First-principles data

| compound | symmetry | system | functional | mean Fermi velocity [×10⁵ m/s] |
|---|---|---|---|---|
| ZrCo2Si2 | I4/mmm | r2SCAN structure | DFT (PBEsol) | 4.76 |
| YNi4B | P6/mmm | crystal structure from r2SCAN | DFT (PBEsol) | 4.10 |
| Heusler Ni2ZrSn | - | crystal structure from r2SCAN | DFT (PBEsol) | 4.25 |
| Chevrel-phase Mo3Te4 | - | crystal structure from r2SCAN | LAK | 2.26 |